Simulation summary

1. CoNiInSb (P21), (100) surface, 4.9 Å film: WC work function 4.3 eV
2. AsTiZr(100) surface (I4/mmm), 7.5-Å-thick slab: HISS work function 3.7 eV
3. Au₂Mg₄Pd, (0001)-cut slab, thickness ≈ 15 Å, indices referred to the ordered cell, Al substituted for the outermost Mg: r²SCAN work function 4.4 eV
4. Sc2ZnN (Cmcm), (001) surface, 13.3 Å film: GGA-PBEsol work function 3.6 eV
5. AsHgP(112̄0) surface (R3m), 20.3-Å-thick slab: GGA-PBEsol (remark: doubtful: the cells may differ in a second way, such as a distortion that only some of them made, so their differences needn't come from the stated change) work function 4.9 eV
6. Hf₃Sb(100) surface (I4̄), 11.1-Å-thick slab: HSE03 work function 3.6 eV
7. Mo2Pd3 (I4/mmm), (110) surface, 7.7 Å film: r²SCAN work function 4.6 eV
8. Hf₂Rh₃Y(110) surface (P4/mmm), 9.1-Å-thick slab: HSE work function 3.9 eV
9. CaGa₂Ge₂Sr₂(010) surface (Immm), 4.6-Å-thick slab: GGA-PBEsol work function 2.7 eV
10. Fe₂MnNi₃(101) surface (P4/nmm), 9.9-Å-thick slab: GGA-PBEsol work function 4.4 eV
11. AgAu₂RhSc₄(101̄0) surface (R3̄m), 5.4-Å-thick slab: HISS work function 3.4 eV
12. SiZnZr₂(010) surface (Amm2), 3.8-Å-thick slab: r²SCAN+D3(BJ) work function 3.7 eV
13. N₅Zr₄, (100)-cut slab, around 11 angstroms thick, outermost nitrogen swapped out for phosphorus: GGA-PBEsol work function 4.4 eV
14. α-Br₈Nb₃, isolated sheet, 1 ML: LDA work function 4.7 eV
15. Sr3Cu2Ge3 (Cmcm), (010) surface, 11.4 Å film: r²SCAN+rVV10 work function 3.2 eV
16. Ag₂BaGaGe(100) surface (P4/nmm), 6.8-Å-thick slab: r²SCAN+SOC work function 3.3 eV